DFT results

With r²SCAN, we obtain for Ag3Al5 (110) in P4/mmm (film thickness 8.1 Å) a work function of 4.26 eV. Calculations on the (11-20) surface of ScAl2 in P6/mmm (6.7 Å film) with r²SCAN yield a work function of 4.30 eV.